[r2SCAN+rVV10] a shorted capacitor of wurtzite Al0.67Sc0.33N (0001) between Ti-ended TiN(111) electrodes, 8 cation planes thick, ordered alloy with zigzag chains of the rarer cation, rock-salt TiN strained to fit the film, abrupt single-domain model, with 1/3 N removed for each outermost cation at its top interface, polarized toward the top interface, at the interface that the polarization points away from (remark: not checked against measurements; the electrode is strained by up to 5.6%): areal density of contacts from the film's N to the electrode's Ti = 25.3 per nm², shortest length of contacts from the film's N to the electrode's Ti = 2.25 Å, mean length of contacts from the film's N to the electrode's Ti = 2.31 Å, areal density of contacts from the film's Al to the electrode's Ti = 14.5 per nm², shortest length of contacts from the film's Al to the electrode's Ti = 2.63 Å, mean length of contacts from the film's Al to the electrode's Ti = 2.86 Å